DFT results

1. SnSiS4 (P3m1): GW (G₀W₀@PBE) calculated smallest direct gap 2.217 eV